Computed values

| crystal | system | method | remark | Ir 4f7/2 XPS peak position on a Fermi-referenced binding-energy scale calibrated with one measured line [eV] | Ir 4f7/2 chemical shift referenced to the substrate's own Ir 4f7/2 line [eV] | Ir 4f7/2 BE shift from the substrate line (initial-state part only) [eV] | core-hole screening contribution to the Ir 4f7/2 BE shift relative to the substrate signal [eV] |
|---|---|---|---|---|---|---|---|
| bare Ir(111) surface | surface Ir atom (bonded to 9 Ir, and to C of the adsorbate; 0.2 Å above the adsorbate-free surface's top heavy atom) beside intact adsorbed Mo(CO)6, 0.98 nm⁻² coverage | r2SCAN ΔSCF on r2SCAN+rVV10 geometries | its lab check passed, but had no case like this; at best metastable, as a reacted form is lower | 60.76 | -0.05 | -0.25 | 0.20 |